Simulation summary

At the r²SCAN + T-matrix and Boltzmann transport level, Mn substituting for Mg in rock salt MgO (1 × 10^20 defects per cm^3, each with charge +2 and 3 unpaired electrons, no phonon scattering by free carriers) (remark: this method missed its lab check on dopants that give free carriers; the defect's scattering is probably a little low; leaves out scattering by the defect's spin or reorientation) shows a mean phonon-defect scattering rate from the force-constant change alone (2 THz) of 0.092 ns⁻¹, a mean phonon-defect scattering rate from the force-constant change alone (3 THz) of 0.45 ns⁻¹, a mean phonon-defect scattering rate from the force-constant change alone (4 THz) of 1.4 ns⁻¹, a mean phonon-defect scattering rate from the force-constant change alone (6 THz) of 23 ns⁻¹, a mean phonon-defect scattering rate from the force-constant change alone (8 THz) of 83 ns⁻¹ and a mean phonon-defect scattering rate from the force-constant change alone (12 THz) of 140 ns⁻¹.

At the ωB97M-V//PBE0-D3(BJ) level, the gas-phase reaction Ru(CO)4(NCMe) → Ru(CO)4 + MeCN (NCMe: acetonitrile) (remark: this method missed its lab check) shows a bond dissociation enthalpy at 298 K of 80.2 kJ/mol, a Gibbs energy of reaction at 298 K and 1 bar of 35 kJ/mol, a Gibbs energy of reaction at 500 K and 1 bar of 1 kJ/mol and a Gibbs energy of reaction at 700 K and 1 bar of -32 kJ/mol.

According to r²SCAN+rVV10//rev-vdW-DF2, AlFI$_2$(ads) → AlI$_2$(ads) + F(ads) on IrAl(110) with mixed Al/Ir termination (remark: this method puts whole depositions too far uphill) has a reaction energy (each species adsorbed separately) of 1.55 eV.

According to r²SCAN + T-matrix, Ga substituting for C in 3C-SiC (F$\bar{4}$3m) (+2 charge state with 3 unpaired e⁻) (remark: not checked against measurements; the defect's scattering is probably a little low; a weak resonance can come from the cell's size; leaves out scattering by the defect's spin or reorientation) has a resonant phonon-scattering frequency of 4.2 THz.